DFT results

r2SCAN+rVV10 gives SnCa3Se4(001) [No. 123] a surface energy σ of 0.44 J/m2. r2SCAN meta-GGA predicts that Mn2CaF6(110) [No. 136] has a surface energy σ of 0.55 J/m2. r2SCAN meta-GGA gives a (100) slab of indium titanate (In2TiO5) [No. 62] a surface energy σ of 1.01 J/m2. r2SCAN meta-GGA predicts that double perovskite NbScBa2O6(100) has a surface energy σ of 1.18 J/m2. r2SCAN+U gives MoMg2O4(110) [No. 61] a surface energy σ of 1.43 J/m2. DFT-LDA gives the (110) surface of ZrMoN [P4/nmm] a surface energy σ of 2.29 J/m2. DFT (PBEsol) gives the (110) surface of La4PdCu3 [Pmm2] a surface energy σ of 0.96 J/m2. r2SCAN meta-GGA gives Ti2MgO4(0001) [No. 160] a surface energy σ of 1.50 J/m2. r2SCAN meta-GGA predicts that Al2Fe3V(01-11) [No. 164] has a surface energy σ of 2.30 J/m2. r2SCAN meta-GGA predicts that Zn2Os2B(021) [No. 63] has a surface energy σ of 1.54 J/m2. r2SCAN meta-GGA predicts that AlPdLi2(110) [No. 216] has a surface energy σ of 1.03 J/m2. r2SCAN meta-GGA gives Pt5Pr(30-31) [No. 191] a surface energy σ of 1.71 J/m2.